Calculated properties

| Compound | Case | Method | Remark | Result |
|---|---|---|---|---|
| amorphous oxide of In and Ga in the atomic ratio 3:1 | O atom (bonded to 4 In; 2.82 Å from the defect) at interstitial H (charge +1; as a hydroxyl; nearest metals In at 2.5 Å, In at 2.7 Å, In at 2.7 Å, In at 2.9 Å and In at 3.0 Å) | DFT (r2SCAN) | not checked against measurements; a learned potential made the glass; includes a lasting rearrangement of the glass; without the cell's charged background, about 0.2 eV higher per unit of positive charge; with the core hole its sign may differ | initial-state contribution to the O 1s binding energy shift from the average over O atoms in the defect-free film 0.33 eV; defect-induced initial-state shift in the O 1s binding energy of the same atom -0.13 eV |
| amorphous form of InGaZnO₄ | O atom (of a hydroxyl; neighbours In at 2.19 Å (which has 6 O), In at 2.27 Å (5 O); H at 0.981 Å; 0.98 Å from the defect) at interstitial H (charge -1; as a hydroxyl; nearest metals Ga at 2.4 Å, In at 2.5 Å, In at 2.7 Å, In at 2.9 Å and In at 3.1 Å) | DFT (r2SCAN) | not checked against measurements; a learned potential made the glass; metals trap two of the electrons, and in HSE06 such forms are almost never as stable as charge +1; includes a lasting rearrangement of the glass; without the cell's charged background, about 0.2 eV higher per unit of positive charge; with the core hole its sign may differ | initial-state contribution to the O 1s binding energy shift from the average over O atoms in the defect-free film 0.65 eV; defect-induced initial-state shift in the O 1s binding energy of the same atom 0.85 eV |
| amorphous In-Ga-Zn oxide (In:Ga:Zn = 10:1:1) | O atom (bonded to 2 In, 1 Ga and 1 Zn; 3.04 Å from the defect) at interstitial H (charge +1; as a hydroxyl; nearest metals Zn at 2.2 Å, In at 2.5 Å, In at 2.6 Å, In at 2.7 Å and In at 2.9 Å) | DFT (r2SCAN) | not checked against measurements; a learned potential made the glass; without the cell's charged background, about 0.2 eV higher per unit of positive charge; with the core hole its sign may differ | initial-state contribution to the O 1s binding energy shift from the average over O atoms in the defect-free film -0.35 eV; defect-induced initial-state shift in the O 1s binding energy of the same atom -0.06 eV |
| amorphous In-Zn oxide (In:Zn = 1:1) | O atom (bonded to 1 In and 3 Zn; 2.87 Å from the defect) at interstitial H (charge -1; as H on metal; nearest metals Zn at 1.7 Å, In at 1.9 Å, Zn at 2.5 Å, Zn at 3.2 Å and In at 3.3 Å) | DFT (r2SCAN) | not checked against measurements; a learned potential made the glass; usually not the lowest form at this charge; without the cell's charged background, about 0.2 eV higher per unit of positive charge; with the core hole its sign may differ | initial-state contribution to the O 1s binding energy shift from the average over O atoms in the defect-free film -0.10 eV; defect-induced initial-state shift in the O 1s binding energy of the same atom -0.17 eV |
| amorphous In-Ga-Zn oxide (In:Ga:Zn = 5:1:6) | O atom (bonded to 1 In and 3 Zn; 2.53 Å from the defect) (the higher in shift of 2 such) at interstitial H (charge -1; as H on metal; nearest metals In at 1.9 Å, Zn at 1.9 Å, Zn at 2.4 Å, In at 2.5 Å and Ga at 3.2 Å) | DFT (r2SCAN) | not checked against measurements; a learned potential made the glass; usually not the lowest form at this charge; without the cell's charged background, about 0.2 eV higher per unit of positive charge; with the core hole its sign may differ | initial-state contribution to the O 1s binding energy shift from the average over O atoms in the defect-free film -0.45 eV; defect-induced initial-state shift in the O 1s binding energy of the same atom -0.02 eV |
| amorphous oxide of In and Zn in the atomic ratio 1:3 | O atom (bonded to 5 Zn; to 4 Zn without the defect; 3.79 Å from the defect) at an O vacancy holding one H (charge -1; as H on metal; the missing O was bonded to 1 In and 3 Zn; nearest metals Zn at 1.5 Å, Zn at 1.8 Å, In at 2.0 Å, Zn at 2.5 Å and Zn at 3.1 Å) | DFT (r2SCAN) | not checked against measurements; a learned potential made the glass; it may ionize in a larger cell; metals trap two of the electrons, and in HSE06 such forms are almost never as stable as charge +1; without the cell's charged background, about 0.2 eV higher per unit of positive charge; with the core hole its sign may differ | initial-state contribution to the O 1s binding energy shift from the average over O atoms in the defect-free film -0.24 eV; defect-induced initial-state shift in the O 1s binding energy of the same atom -0.26 eV |
| amorphous In-Ga-Zn-O (In:Ga:Zn = 1:1:2) | O atom (bonded to 1 In and 3 Zn; 3.37 Å from the defect) at interstitial H (charge +1; as a hydroxyl; nearest metals Ga at 2.5 Å, Zn at 2.6 Å, Zn at 2.6 Å, Ga at 2.7 Å and In at 2.7 Å) | DFT (r2SCAN) | not checked against measurements; a learned potential made the glass; without the cell's charged background, about 0.2 eV higher per unit of positive charge; with the core hole its sign may differ | initial-state contribution to the O 1s binding energy shift from the average over O atoms in the defect-free film -0.27 eV; defect-induced initial-state shift in the O 1s binding energy of the same atom 0.01 eV |
| amorphous In-Ga-Zn-O (In:Ga:Zn = 5:1:3) | O atom (bonded to 2 In and 2 Zn; 3.00 Å from the defect) at an O vacancy (charge +2; the missing O was bonded to 3 In and 1 Zn; nearest metals In at 2.3 Å, In at 2.3 Å, Zn at 2.6 Å, In at 2.6 Å and In at 3.7 Å) | DFT (r2SCAN) | not checked against measurements; a learned potential made the glass; without the cell's charged background, about 0.2 eV higher per unit of positive charge; with the core hole its sign may differ | initial-state contribution to the O 1s binding energy shift from the average over O atoms in the defect-free film 0.53 eV; defect-induced initial-state shift in the O 1s binding energy of the same atom 0.28 eV |
| amorphous Ga2O3 | O atom (bonded to 3 Ga; 2.38 Å from the defect) at interstitial H (charge -1; as a hydroxyl; nearest metals Ga at 2.4 Å, Ga at 2.4 Å, Ga at 2.8 Å, Ga at 3.0 Å and Ga at 3.3 Å) | DFT (r2SCAN) | not checked against measurements; a learned potential made the glass; metals trap two of the electrons, and in HSE06 such forms are almost never as stable as charge +1; includes a lasting rearrangement of the glass; without the cell's charged background, about 0.2 eV higher per unit of positive charge; with the core hole its sign may differ | initial-state contribution to the O 1s binding energy shift from the average over O atoms in the defect-free film 0.16 eV; defect-induced initial-state shift in the O 1s binding energy of the same atom 0.07 eV |
| amorphous In-Ga-Zn-O (In:Ga:Zn = 3:1:1) | O atom (bonded to 4 In; 3.86 Å from the defect) at an O vacancy (charge +2; the missing O was bonded to 3 In; nearest metals In at 2.2 Å, In at 2.2 Å, In at 2.7 Å, In at 3.4 Å and In at 3.6 Å) | DFT (r2SCAN) | not checked against measurements; a learned potential made the glass; includes a lasting rearrangement of the glass; without the cell's charged background, about 0.2 eV higher per unit of positive charge; with the core hole its sign may differ | initial-state contribution to the O 1s binding energy shift from the average over O atoms in the defect-free film 0.21 eV; defect-induced initial-state shift in the O 1s binding energy of the same atom 0.18 eV |
| amorphous oxide of Ga and Zn in the atomic ratio 5:1 | O atom (neighbours Ga at 1.86 Å (which has 4 O), Ga at 1.87 Å (4 O), Zn at 1.97 Å (4 O); 2.23 Å from the defect) at an O vacancy (charge +2; the missing O was bonded to 2 Ga and 1 Zn; nearest metals Ga at 2.0 Å, Zn at 2.4 Å, Ga at 2.9 Å, Ga at 3.0 Å and Ga at 3.1 Å) | DFT (r2SCAN) | not checked against measurements; a learned potential made the glass; includes a lasting rearrangement of the glass; without the cell's charged background, about 0.2 eV higher per unit of positive charge; with the core hole its sign may differ | initial-state contribution to the O 1s binding energy shift from the average over O atoms in the defect-free film 0.55 eV; defect-induced initial-state shift in the O 1s binding energy of the same atom 0.61 eV |
| amorphous oxide of In and Ga in the atomic ratio 1:5 | O atom (bonded to 3 Ga; 3.36 Å from the defect) at interstitial H (charge -1; as H on metal; nearest metals Ga at 1.7 Å, In at 2.0 Å, Ga at 3.1 Å, Ga at 3.2 Å and Ga at 3.2 Å) | DFT (r2SCAN) | not checked against measurements; a learned potential made the glass; usually not the lowest form at this charge; includes a lasting rearrangement of the glass; without the cell's charged background, about 0.2 eV higher per unit of positive charge; with the core hole its sign may differ | initial-state contribution to the O 1s binding energy shift from the average over O atoms in the defect-free film -0.05 eV; defect-induced initial-state shift in the O 1s binding energy of the same atom -0.03 eV |
| amorphous oxide of In and Ga in the atomic ratio 2:1 | O atom (bonded to 2 In and 1 Ga; 3.21 Å from the defect) at an O vacancy (charge 0; the missing O was bonded to 2 In and 1 Ga; nearest metals In at 1.5 Å, In at 1.8 Å, Ga at 1.9 Å, Ga at 3.5 Å and In at 3.6 Å) | DFT (r2SCAN) | not checked against measurements; a learned potential made the glass; with the core hole its sign may differ | initial-state contribution to the O 1s binding energy shift from the average over O atoms in the defect-free film -0.48 eV; defect-induced initial-state shift in the O 1s binding energy of the same atom -0.12 eV |
| amorphous In-Ga-Zn-O (In:Ga:Zn = 1:3:6) | O atom (neighbours Ga at 1.87 Å (which has 4 O), Zn at 1.90 Å (4 O), Zn at 1.95 Å (4 O), Zn at 2.21 Å (4 O)), melt-quench model no. 3, without defects | DFT (r2SCAN) | not checked against measurements; a learned potential made the glass | initial-state contribution to the O 1s binding energy shift from the average over O atoms in the defect-free film 0.13 eV |
| amorphous In-Ga-Zn oxide (In:Ga:Zn = 4:2:3) | O atom (bonded to 3 In; 3.43 Å from the defect) at interstitial H (charge +1; as a hydroxyl; nearest metals Zn at 2.4 Å, In at 2.4 Å, In at 2.7 Å, In at 2.8 Å and In at 3.0 Å) | DFT (r2SCAN) | not checked against measurements; a learned potential made the glass; without the cell's charged background, about 0.2 eV higher per unit of positive charge; with the core hole its sign may differ | initial-state contribution to the O 1s binding energy shift from the average over O atoms in the defect-free film -0.28 eV; defect-induced initial-state shift in the O 1s binding energy of the same atom 0.11 eV |
| amorphous In-Ga-Zn-O (In:Ga:Zn = 3:1:2) | O atom (bonded to 1 In, 1 Ga and 1 Zn; 2.91 Å from the defect) at an O vacancy holding one H (charge +1; as H on metal; the missing O was bonded to 3 In and 1 Zn; nearest metals Zn at 2.0 Å, In at 2.2 Å, In at 2.5 Å, In at 2.5 Å and In at 3.6 Å) | DFT (r2SCAN) | not checked against measurements; a learned potential made the glass; without the cell's charged background, about 0.2 eV higher per unit of positive charge; with the core hole its sign may differ | initial-state contribution to the O 1s binding energy shift from the average over O atoms in the defect-free film 0.05 eV; defect-induced initial-state shift in the O 1s binding energy of the same atom 0.04 eV |
| amorphous In-Zn oxide (In:Zn = 1:2) | O atom (of a hydroxyl; neighbours Zn at 1.90 Å (which has 4 O), Zn at 2.05 Å (4 O); H at 1.007 Å; 1.01 Å from the defect) at interstitial H (charge -1; as a hydroxyl; nearest metals Zn at 2.3 Å, Zn at 2.4 Å, Zn at 2.5 Å, In at 2.8 Å and Zn at 3.0 Å) | DFT (r2SCAN) | not checked against measurements; a learned potential made the glass; metals trap two of the electrons, and in HSE06 such forms are almost never as stable as charge +1; without the cell's charged background, about 0.2 eV higher per unit of positive charge; with the core hole its sign may differ | initial-state contribution to the O 1s binding energy shift from the average over O atoms in the defect-free film 0.18 eV; defect-induced initial-state shift in the O 1s binding energy of the same atom -0.03 eV |
| amorphous In-Ga-Zn-O (In:Ga:Zn = 1:1:4) | O atom (neighbours Zn at 1.99 Å (which has 3 O), Zn at 2.00 Å (4 O), Zn at 2.03 Å (4 O), In at 2.10 Å (5 O); 3.02 Å from the defect) at interstitial H (charge -1; as H on metal; nearest metals Zn at 1.7 Å, Zn at 1.7 Å, In at 2.8 Å, Ga at 3.0 Å and Zn at 3.4 Å) | DFT (r2SCAN) | not checked against measurements; a learned potential made the glass; usually not the lowest form at this charge; without the cell's charged background, about 0.2 eV higher per unit of positive charge; with the core hole its sign may differ | initial-state contribution to the O 1s binding energy shift from the average over O atoms in the defect-free film 0.14 eV; defect-induced initial-state shift in the O 1s binding energy of the same atom 0.36 eV |
| amorphous In-Ga-Zn oxide (In:Ga:Zn = 2:1:1) | O atom (bonded to 2 In and 1 Ga; 3.47 Å from the defect) at an O vacancy holding one H (charge -1; as H on metal; the missing O was bonded to 2 In and 1 Ga; nearest metals Ga at 1.5 Å, In at 1.7 Å, In at 2.3 Å, Ga at 3.8 Å and In at 3.9 Å) | DFT (r2SCAN) | not checked against measurements; a learned potential made the glass; metals trap two of the electrons, and in HSE06 such forms are almost never as stable as charge +1; without the cell's charged background, about 0.2 eV higher per unit of positive charge; with the core hole its sign may differ | initial-state contribution to the O 1s binding energy shift from the average over O atoms in the defect-free film -0.06 eV; defect-induced initial-state shift in the O 1s binding energy of the same atom 0.05 eV |
| amorphous oxide of In and Zn in the atomic ratio 2:1 | O atom (bonded to 2 In and 2 Zn; 3.67 Å from the defect) at interstitial H (charge -1; as H on metal; nearest metals Zn at 1.6 Å, In at 2.1 Å, In at 3.1 Å, In at 3.6 Å and Zn at 3.6 Å) | DFT (r2SCAN) | not checked against measurements; a learned potential made the glass; usually not the lowest form at this charge; without the cell's charged background, about 0.2 eV higher per unit of positive charge; with the core hole its sign may differ | initial-state contribution to the O 1s binding energy shift from the average over O atoms in the defect-free film -0.43 eV; defect-induced initial-state shift in the O 1s binding energy of the same atom -0.21 eV |
| amorphous In-Ga-Zn-O (In:Ga:Zn = 2:2:1) | O atom (bonded to 2 In and 1 Ga; 3.54 Å from the defect) at interstitial H (charge -1; as a hydroxyl; nearest metals In at 2.5 Å, Zn at 2.5 Å, In at 2.9 Å, Zn at 3.0 Å and In at 3.2 Å) | DFT (r2SCAN) | not checked against measurements; a learned potential made the glass; metals trap two of the electrons, and in HSE06 such forms are almost never as stable as charge +1; includes a lasting rearrangement of the glass; without the cell's charged background, about 0.2 eV higher per unit of positive charge; with the core hole its sign may differ | initial-state contribution to the O 1s binding energy shift from the average over O atoms in the defect-free film -0.60 eV; defect-induced initial-state shift in the O 1s binding energy of the same atom -0.45 eV |
| amorphous oxide of In and Zn in the atomic ratio 1:5 | O atom (bonded to 4 Zn; to 5 Zn without the defect; 2.54 Å from the defect) at an O vacancy holding one H (charge +1; as H on metal; the missing O was bonded to 4 Zn; nearest metals Zn at 2.0 Å, Zn at 2.1 Å, Zn at 2.2 Å, Zn at 2.6 Å and Zn at 3.6 Å) | DFT (r2SCAN) | not checked against measurements; a learned potential made the glass; includes a lasting rearrangement of the glass; without the cell's charged background, about 0.2 eV higher per unit of positive charge; with the core hole its sign may differ | initial-state contribution to the O 1s binding energy shift from the average over O atoms in the defect-free film 0.95 eV; defect-induced initial-state shift in the O 1s binding energy of the same atom 0.36 eV |
| amorphous In-Ga-Zn oxide (In:Ga:Zn = 2:1:2) | O atom (bonded to 1 In and 2 Ga; to 1 In and 3 Ga without the defect; 3.56 Å from the defect) at interstitial H (charge +1; as a hydroxyl; nearest metals Zn at 2.4 Å, In at 2.5 Å, Ga at 2.5 Å, Ga at 2.5 Å and Zn at 2.6 Å) | DFT (r2SCAN) | not checked against measurements; a learned potential made the glass; without the cell's charged background, about 0.2 eV higher per unit of positive charge; with the core hole its sign may differ | initial-state contribution to the O 1s binding energy shift from the average over O atoms in the defect-free film 0.21 eV; defect-induced initial-state shift in the O 1s binding energy of the same atom -0.19 eV |